Simulation summary

crystal & symmetry & system & theory & remark & result \\
\hline
ordered Hf$_{0.5}$Zr$_{0.5}$O$_{2}$ & #7 & N$_{O}$–Ga$_{Hf}$ pair, polar orthorhombic phase, Hf and Zr in alternate (001) planes, charge +3, spin 1/2, on the O site with 1 Hf and 2 Zr at a mean 2.11 Å, about C1 symmetry, nucleus: O with 1 N at 1.30 Å, 1 Zr at 2.20 Å and 1 Hf at 2.42 Å, 1.3 Å from the atom with the most spin & PBEsol on HSE06 geometries & - & isotropic ¹⁷O hyperfine coupling a -14.1 MHz; axial ¹⁷O hyperfine coupling b (A∥ = a + 2b) -44.0 MHz; quadrupole coupling eQVzz/h of ¹⁷O -10.6 MHz; net spin on the atom (in its Voronoi cell) 0.258 electrons \\
α-aluminum oxide & - & Zn$_{Al}$–Ga$_{Al}$ pair, charge +1, spin 1, about C1 symmetry, nucleus: O with 3 Al at 1.88 to 1.98 Å and 1 Zn at 2.04 Å, 2.63 Å from the atom with the most spin & r2SCAN on HSE06 geometries & HSE06, which gave the structure, may spread the hole too far; in a test radical the isotropic part was over 25% off the all-electron value & isotropic ¹⁷O hyperfine coupling a -17.0 MHz; axial ¹⁷O hyperfine coupling b (A∥ = a + 2b) -17.0 MHz \\
ferroelectric orthorhombic hafnia & - & Zr$_{Hf}$–Si$_{Hf}$ pair, charge +1, spin 1/2, about C1 symmetry, nucleus: O with 1 Si at 1.78 Å, 1 Hf at 2.48 Å and 1 Zr at 2.71 Å, with the most spin & r2SCAN on HSE06 geometries & the electron may be partly the host's own; in a test radical the isotropic part was over 25% off the all-electron value & isotropic ¹⁷O hyperfine coupling a -89.9 MHz; axial ¹⁷O hyperfine coupling b (A∥ = a + 2b) -105 MHz \\
low quartz (silicon dioxide) & - & Hf$_{Si}$–F$_{O}$ pair, charge 0, spin 1/2, about C1 symmetry, nucleus: O with 2 Si at 1.61 to 1.62 Å, 1.61 Å from the atom with the most spin & PBEsol on HSE06 geometries & this charge is never the stable one & isotropic ¹⁷O hyperfine coupling a -28.4 MHz; axial ¹⁷O hyperfine coupling b (A∥ = a + 2b) -5.07 MHz; quadrupole coupling eQVzz/h of ¹⁷O -5.22 MHz; net spin on the atom (in its Voronoi cell) 0.032 electrons \\